{"formula": "In2GaTe3(100) surface", "sg": "C2/m, no. 12", "case": "12.8 Å slab", "xc": "DFT (PBEsol)", "electron work function [eV]": 4.43}
{"formula": "Lu2ZrO5", "sg": "Cmcm, no. 63", "xc": "mBEEF", "remark": "doubtful: it includes the strain energy of another functional's geometry", "heat of formation [eV per atom]": -3.82}
{"formula": "TiSn4S5Se5", "sg": "Cm", "case": "sheet, 1 layer", "xc": "r2SCAN+rVV10", "remark": "doubtful", "E_vac − E_VBM [eV]": 6.23}
{"formula": "Zr3PdNiCuAl3", "sg": "P-6, no. 174", "xc": "rVV10", "mean density of states in a window of roughly ±0.4 eV centred on EF [states/eV per atom]": 0.659}
{"formula": "KH4F5", "sg": "I41/a, no. 88", "case": "Cs replacing K (CsK), site fraction 1/4", "xc": "DFT-LDA", "calculated widest band gap in the vicinity of the Fermi level [eV]": 7.151, "calculated energy of the lowest unoccupied state relative to the highest occupied state [eV]": 7.151}
{"formula": "Cd6S4SeTe", "sg": "R3, no. 146", "case": "neutral vacancy on the Cd sublattice (VCd) (next to 4 S), pure-element reservoirs, 24-atom supercell", "xc": "HSE06 hybrid DFT", "remark": "doubtful: it includes the strain energy of another functional's geometry", "E_f [eV]": 4.89}
{"formula": "Ga3AlP3Sb", "sg": "P3m1, no. 156", "case": "Ni replacing Al (NiAl) (next to 3 P and 1 Sb), site fraction 1/6", "xc": "r2SCAN meta-GGA", "remark": "doubtful: the moment doesn't fit the electron count, so bands are partly filled on this k-mesh", "total magnetic moment per cell [Bohr magnetons]": 1.75, "largest on-site spin moment [Bohr magnetons]": 1.075}
{"formula": "Zr3Ga5(110) surface", "sg": "Cmcm, no. 63", "case": "11.0 Å slab", "xc": "DFT (PBEsol)", "mean density of states in a window of roughly ±0.2 eV centred on EF [states/eV per atom]": 0.651}
{"formula": "Cu4Al3", "sg": "R-3, no. 148", "case": "neutral Cu on the Al site (CuAl), in the aluminum-rich limit, using a cell of 28 atoms", "xc": "r2SCAN+D3(BJ)-ATM", "E_f [eV]": 0.32}
{"formula": "In2Al3P3As2(010) surface", "sg": "Cm, no. 8", "case": "8.1 Å slab", "xc": "r2SCAN+D3(BJ)", "E_vac − E_VBM [eV]": 5.63}
{"formula": "RbNbS3(110) surface", "sg": "Cmc21, no. 36", "case": "12.2 Å slab", "xc": "GAM", "electron affinity [eV]": 4.13}
{"formula": "Ti2Co", "sg": "Fd-3m", "case": "Mg substituting for Ti (6-fold site), 1 in 16", "xc": "HSE06 hybrid DFT", "energy of substitution [eV]": 1.30}